## zinc-blende ZnSe, Ge_Zn, lowest formation energy configuration for each q
DFT (r2SCAN) results
remark: not checked against measurements
triply degenerate eigenvalue of the elastic dipole tensor (q = 0, > 0 for dilatation of the crystal): 6.4 eV

## GaAs, technetium replacing gallium, ground-state configuration in each charge state
hybrid DFT (HSE06) results
diagonal component of the isotropic elastic dipole tensor, P_11 = P_22 = P_33 (charge state +1, E_F at VBM, positive for lattice expansion): 0.1 eV

## zinc-blende ZnS (F-43m), Pb on Zn's site, in its lowest form at each charge
hybrid DFT (HSE06) results
remark: not checked against measurements
diagonal component of the isotropic elastic dipole tensor, P_11 = P_22 = P_33 (charge state +2, E_F at VBM, positive for lattice expansion): 10.5 eV

## rock-salt zirconium(III) nitride, Zn_Zr
DFT-PBEsol results
remark: not checked against measurements
isotropic elastic dipole (positive for lattice expansion): -3.9 eV

## rock-salt tantalum(IV) carbide (Fm-3m, No. 225), He_i, most stable configuration on the diffusion path
RPBE results
remark: not checked against measurements
isotropic elastic dipole (positive for lattice expansion): 12.0 eV

## cubic gallium monophosphide, Sb_Ga, lowest formation energy configuration for each q
DFT (r2SCAN) results
remark: not checked against measurements
triply degenerate eigenvalue of the elastic dipole tensor (q = 0, > 0 for dilatation of the crystal): 10.0 eV